Computed values

β-Si3N4, substitutional Hg on the Si site (Hg_Si), spin magnetic moments of 1 and 0 μB in charge states -1 and -2, respectively
functional: HISS + one-dimensional multiphonon theory with HSE06 coupling
remark: from an extrapolated curve; other routes probably dominate; such values missed their lab check badly, and real capture can be far faster
direct MPE hole capture cross section at 300 K (initial charge -2): 7.5e-19 cm²

clean a-InGaZnO4 slab, C atom (bonded to 3 H and N; one of 2 alike) of intact adsorbed HNMe2, surface coverage 0.86 nm⁻²
functional: PBEsol ΔSCF on r2SCAN+rVV10 geometries
remark: its lab check passed, but had no case like this; one small patch, and a learned potential made the glass
C 1s BE (vs. E_vac of the adsorbate-free surface, one-point calibration to experiment): 291.91 eV

hydrogenated amorphous silicon carbide (SiC:H) with 42% H (modelled as Si40C44H60), one He atom, at one cell's bottleneck, centred 1.22 Å from the nearest atom of the undisturbed glass, closest contact He to H 2.04 Å
functional: transition-state theory on r2SCAN+rVV10
remark: not checked against measurements; the glass is a bond-switching model; uncertain by an order of magnitude or more; a real film may be far more permeable
log10 of that cell's dilute-gas permeability in mol/(m s Pa) at 25 °C: -18.3
log10 of that cell's dilute-gas permeability in mol/(m s Pa) at 200 °C: -16.4
log10 of that cell's dilute-gas permeability in mol/(m s Pa) at 400 °C: -15.4

amorphous 1:3:2 indium-gallium-zinc oxide, Ga atom (bonded to 4 O; 3.71 Å from the defect) at an O vacancy holding two H (charge +2; as one H on metal and a hydroxyl; the missing O was bonded to 1 Ga and 3 Zn; nearest metals Ga at 1.7 Å, Zn at 2.1 Å, Zn at 2.2 Å, Zn at 2.7 Å and Ga at 3.0 Å)
functional: DFT (r2SCAN)
remark: not checked against measurements; a learned potential made the glass; includes a lasting rearrangement of the glass; without the cell's charged background, about 0.2 eV higher per unit of positive charge; with the core hole its sign may differ
initial-state chemical shift of the Ga 1s binding energy from its mean in the defect-free film: -0.26 eV
ΔE_B(Ga 1s, initial state) with respect to the same site in the defect-free cell: 0.19 eV

Pca2₁ Hf0.5Zr0.5O2 with 6.25% Sc on cation sites, compensated by vacancies on 1.56% of O sites, (111) film, +3% biaxial strain, Hf15Zr15Sc2O63 SQS cell, homogeneous polarization switching via Pbcm with O crossing the cation planes
functional: DFT-PBEsol
remark: not checked against measurements
switching barrier E_b: 166.1 meV per formula unit
ΔE between final and initial polarization states, E_final − E_initial, with dopants kept on their original sites: -6.4 meV per formula unit
c-axis spontaneous polarization, half the polarization change on switching: 73.8 μC cm⁻²

MoSi2 in I4/mmm, C11b-type, uniaxial deformation normal to the (100) plane, zero transverse strain
functional: DFT (r2SCAN)
remark: past the first instability in r2SCAN
stored elastic energy at 18% elongation: 404.0 meV per atom
stored elastic energy at 21% elongation: 516.8 meV per atom
stored elastic energy at 24% elongation: 629.7 meV per atom

NH3 adsorbed on chlorinated α-Al2O3(0001), with 5.1 terminal Cl and 5.1 bridging OH per nm², molecularly adsorbed at 0.73 per nm²
functional: rev-vdW-DF2//r2SCAN+rVV10
remark: not checked against measurements; at best metastable, as a reacted form is lower in r2SCAN+rVV10
E_ad (negative values indicate attraction to the surface): -0.93 eV

Sn_Ga point defect close to the interface of amorphous Al2O3 on amorphous InGa3Zn2O8, z = 6.3 Å into amorphous InGa3Zn2O8, with z = 0 at interface 1
functional: DFT (r2SCAN)
remark: one site in one model; shallow levels aren't counted
charge state stable throughout the band gap of amorphous InGa3Zn2O8: 1 e

aluminum–selenium neutral-atom pair in isolation, minimum-energy electronic state among those found
functional: scalar-relativistic r2SCAN
splitting between the two lowest-energy electron configurations found (R = 0.25 Å): 0.94 eV
splitting between the two lowest-energy electron configurations found (R = 0.3 Å): 0.05 eV
splitting between the two lowest-energy electron configurations found (R = 0.35 Å): 0.04 eV
splitting between the two lowest-energy electron configurations found (R = 0.4 Å): 0.38 eV
splitting between the two lowest-energy electron configurations found (R = 0.45 Å): 0.05 eV
splitting between the two lowest-energy electron configurations found (R = 0.5 Å): 0.18 eV

missing oxygen atom in amorphous In-Ga-Zn oxide with In, Ga and Zn in the atomic ratio 1:3:6, mean over samples
functional: HSE06 + transition-state theory with r2SCAN prefactors
remark: a learned potential made the glass; not checked against measurements
log₁₀ D_q (cm² s⁻¹), q = +2, at 100 °C: -21.8
log₁₀ D_q (cm² s⁻¹), q = +2, at 200 °C: -17.5
log₁₀ D_q (cm² s⁻¹), q = +2, at 300 °C: -14.7
log₁₀ D_q (cm² s⁻¹), q = +2, at 400 °C: -12.7

fluorine-passivated germanium (111) surface, reaction H(g) + F* → HF(g) (abstraction by a radical) at a surface Ge atom, 1.25 nm² simulation cell
functional: HSE06-D3(BJ)//r2SCAN+rVV10
remark: not checked against measurements
reaction energy with both reactants and products at infinite separation: -1.26 eV

3C-SiC in F-43m, B-N pair (B_C–N_C), most stable configuration of each charge state
functional: DFT (r2SCAN)
remark: not checked against measurements
ε(+/0) − E_v: 0.06 eV
pressure coefficient of the energy separation from the VBM up to the (+1/0) level: 1 meV/GPa
pressure coefficient of the (+1/0) transition level relative to the conduction band, as depth below the CBM: -4 meV/GPa

alpha-Ta5Si3 in I4/mcm
functional: optB88-vdW//rev-vdW-DF2
enthalpy of formation: -0.52 eV atom⁻¹
measured: formation enthalpy = -334.9 kJ/mol

Si-I, Al-C pair (Al_Si–C_i), q = -1, point group Cs
functional: HSE06 at r2SCAN's lattice
⟨d(C–Si)⟩ (defect C, 3 neighbors, 64-site cell, 1 k-point): 1.777 Å

dried amorphous SiO2 substrate with exposed, strained silicon sites and 1.4 × 10¹⁴ free OH groups per cm², N atom (in C3H8N; bonded to 2 C, and to Si of the surface) of reacted Zr(NEtMe)4 (split into C9H24N3Zr (on O and Si) and C3H8N (on Si)), surface coverage 0.69 nm⁻²
functional: r2SCAN ΔSCF on r2SCAN+rVV10 geometries
remark: not checked against measurements; one small patch, and a learned potential made the glass; the surface is metastable, as it has a lower form; other products may be lower
N 1s core-level shift with respect to N bound to 2 C and Zr in gaseous Zr(NEtMe)4: 0.62 eV
initial-state part of the N 1s shift (relative to N bonded to 2 C and Zr in gaseous Zr(NEtMe)4): 0.71 eV
final-state (screening) part of the N 1s shift (relative to N bonded to 2 C and Zr in gaseous Zr(NEtMe)4): -0.09 eV

boron–vanadium neutral-atom pair in isolation, spin-polarized (unrestricted), lowest state found
functional: scalar-relativistic Hartree-Fock
remark: unlike r2SCAN's
twice the total spin projection (2S_z) at 0.8 Å: 2
twice the total spin projection (2S_z) at 1.5 Å: 4
twice the total spin projection (2S_z) at 1.6 Å: 6

the reaction Mo(C6H6)* + O* → Mo(cyclo[CCHCHCHCHCH])* + OH* on Mo(321)
functional: RPBE//rev-vdW-DF2
remark: the barrier may be far too high, as the path may not begin at the reactant's lowest pose
ΔE‡ from the separately adsorbed reactants: 1.16 eV

CHC(C)OH adsorbed on Rh(211)
functional: r2SCAN+rVV10//rev-vdW-DF2
remark: the same calculation in rev-vdW-DF2 missed its lab check; the slab's lower magnetic state isn't used
formation energy E_f with respect to gaseous CH4, H2O and H2: 2.96 eV

a 5-layer stack of InSe in AbbA BccB AbbA BccB AbbA stacking, sites lettered from the bottom, anions in capitals
functional: DFT (LDA)
remark: not checked against measurements; the LDA lacks long-range dispersion
interlayer binding energy per interface: 10.19 meV Å⁻²

monoclinic HfO2 in P21/c, N on O's site next to N on O's site, charge +2, spin 1, on the O site with 3 Hf at a mean 2.08 Å and the O site with 3 Hf at a mean 2.08 Å, about C1 symmetry
functional: r2SCAN on HSE06 geometries
remark: such values missed their lab check; not corrected for spin contamination; values under 150 MHz may be the supercell's
ZFS parameter D (spin-spin only): 18485 MHz
magnitude of the zero-field splitting parameter E (spin-spin contribution only): 88 MHz

nitrogen–strontium neutral-atom pair in isolation, energies in the center-of-mass system, classical scattering by the repulsive branch of the lowest state identified
functional: scalar-relativistic LDA
remark: not checked against measurements
transport cross-section σ_tr at E = 100 eV: 2.54 Å²
transport cross-section σ_tr at E = 300 eV: 1.52 Å²
transport cross-section σ_tr at E = 1000 eV: 0.711 Å²
transport cross-section σ_tr at E = 3000 eV: 0.312 Å²

SiO(ads) on IrSi(011) (b < a < c setting) with outermost Si layer
functional: RPBE//rev-vdW-DF2
remark: the same calculation in rev-vdW-DF2 missed its lab check on binding energies
G_ads (harmonic), 10 Pa, 200 °C: -1.40 eV
G_ads (harmonic), 10 Pa, 300 °C: -1.14 eV
G_ads (harmonic), 10 Pa, 400 °C: -0.89 eV

bare TiN(100), reaction Si(nBu)(OH)3 → Si(nBu)(OH)2* + OH* (Si(nBu)(OH)3 = butyltrihydroxysilane), 1.16 nm² cell
functional: RPBE//r2SCAN+rVV10
remark: r2SCAN+rVV10 missed its lab check on barriers
activation energy E_a referenced to the adsorbed state: 0.67 eV
TS energy relative to separated reactants: 0.89 eV

an O vacancy holding one H in amorphous Ga-Zn oxide (Ga:Zn = 1:2), charge 0, with H bonded to Zn at 1.61 Å, Zn at 1.75 Å, and 2.53 Å from the nearest O
functional: DFT (r2SCAN)
remark: a learned potential made the glass
Bader net charge on hydrogen: -0.41 e

the gas-phase reaction La(NEt2)3 → La(NHEt)(NEt2)2 + C2H4
functional: ωB97M-V//PBE0-D3(BJ)
remark: not checked against measurements
molar enthalpy of reaction, Δ_rH_m, at 298 K: 81.8 kJ mol⁻¹
ΔG_r at 298 K and 1 bar: 29 kJ mol⁻¹
ΔG_r at 500 K and 1 bar: -8 kJ mol⁻¹
ΔG_r at 700 K and 1 bar: -45 kJ mol⁻¹

gaseous [GaH2(SMe)]2
functional: PBE0-D3(BJ)
Ga-H bond length (central atom to ligand): 1.549 Å
Ga-S bond length (central atom to ligand): 2.380 Å
intrinsic atomic orbital (IAO) charge of the central Ga atom: 0.33 e
central-atom Ga charge from Bader charge analysis: 1.21 e
M–M distance, where M is the central atom: 3.223 Å

substitutional Si_Hf defect at the (010) 180° domain wall of Pca2_1 Hf0.5Zr0.5O2, with the tetragonal pattern kept and the polar layers in register, cations ordered in planes that alternate along c, at +1% biaxial strain across the polar axis, charge 0, defect at (0, 0, 0) of the non-polar parent's cell, one defect per 53 Å² of wall, wall moving with oxygen staying in its cation tetrahedron
functional: r2SCAN+rVV10
remark: not checked against measurements; the defect partly reverses its neighbours; the wall slides freely from some places
overall barrier to wall passage through the defect, lower-barrier direction: 1.026 eV
overall energy barrier for the domain wall to pass the defect, harder direction: 1.027 eV

conversion of HF and SiH3(OH) to SiH3F and H2O in an aqueous medium, 1 molar in pure water, molecules treated as undissociated, explicit solvent omitted
functional: r2SCAN-D4/SMD//B3LYP-D4
remark: checked against only a few measurements; the continuum hydrates HF too weakly
Gibbs free energy of reaction at 25 °C: -33.2 kJ mol⁻¹

amorphous Ga2O3, O atom (bonded to 3 Ga; 3.32 Å from the defect) at an O vacancy (charge +2; the missing O was bonded to 3 Ga; nearest metals Ga at 2.2 Å, Ga at 2.4 Å, Ga at 2.7 Å, Ga at 3.4 Å and Ga at 3.5 Å)
functional: DFT (r2SCAN)
remark: such values missed their lab check; a learned potential made the glass
NQCC C_Q for ¹⁷O: 3.26 MHz
EFG tensor asymmetry: 0.61

gas-phase reaction WF6(NH3) → WF6 + NH3
functional: a collision-limit estimate on CCSD(T)//PBE0-D3(BJ)
remark: not checked against measurements
log10(k∞,max/s⁻¹) at 200 °C: 12.9

gaseous RhF5, name: rhodium pentafluoride
functional: PBE0-D3(BJ)//ωB97X-D3(BJ)
remark: the singlet is spin-contaminated, so the true gap is probably about twice this
ΔE(triplet → singlet) excluding zero-point energy: 0.25 eV

hydroxylated anatase TiO2(001) slab with 4.7 terminally bound OH per nm² of surface, reacted NH3 (turned into NH4 (with H from the slab, with no bond to the surface)), surface coverage 0.78 nm⁻²
functional: r2SCAN on r2SCAN+rVV10 geometries
remark: the real surface's full reconstruction is left out; other products may be lower
vacuum-level shift upon adsorption (vs. the adsorbate-free surface): -0.91 eV